CrNbP [Pnma], Mn atom occupying a Cr lattice site, 1 out of 8 / DFT (PBE) / unit-cell edge length a: 6.266 Å / b: 3.533 Å / lattice constant c: 7.368 Å / average distance from the dopant site to its 12 nearest neighbors: 2.670 Å / volumetric strain based on volume per atom: -0.256 %
Ge$_2$SiC [P3m1] / DFT (r2SCAN) / unit-cell edge length a: 3.558 Å / lattice constant c: 6.021 Å / ρ: 4.662 g/cm3 / avg. NN distance r$_{NN}$: 2.112 Å / min. internuclear distance: 2.012 Å
ordered In$_{0.5}$Ga$_{0.5}$P$_{0.25}$Sb$_{0.75}$ [Pmm2] / DFT (PBE) / unit-cell edge length a: 4.400 Å / b: 4.425 Å / lattice constant c: 12.57 Å / ρ: 5.194 g/cm3 / avg. NN distance r$_{NN}$: 2.658 Å / mean nearest-neighbour (NN) distance of antimony for a coordination number of 4: 2.756 Å
Sn4SiGeN8 [Pm] / DFT (PBE) / unit-cell edge length a: 8.577 Å / b: 3.302 Å / lattice constant c: 8.609 Å / interaxial angle β in the conventional cell: 119.3 °
Ta$_2$AgLiO$_6$ [R3], Ti atom occupying a Ta lattice site (site 1 of 2), 1 out of 8 / DFT (PBEsol) / unit-cell edge length a: 5.319 Å / lattice constant c: 13.84 Å / average distance from the dopant site to its 6 nearest neighbors: 1.985 Å / volumetric strain based on volume per atom: -1.022 %
GaAl2As3 [P3m1] / DFT (PBE) / unit-cell edge length a: 4.054 Å / lattice constant c: 20.00 Å
TaBaO$_3$ [Pm$\bar{3}$m], Nb atom occupying a Ta lattice site, 12.5% Nb doping / DFT (r2SCAN) / unit-cell edge length a: 4.097 Å / average distance from the dopant site to its 6 nearest neighbors: 2.083 Å / volumetric strain based on volume per atom: 0.132 %
YAl3In2N6 [P3m1], O substituting for N (site 1 of 6), 1 in 24 / DFT (PBEsol) / unit-cell edge length a: 3.102 Å / lattice constant c: 15.37 Å / average distance from the dopant site to its 6 nearest neighbors: 2.267 Å / volumetric strain based on volume per atom: -0.348 %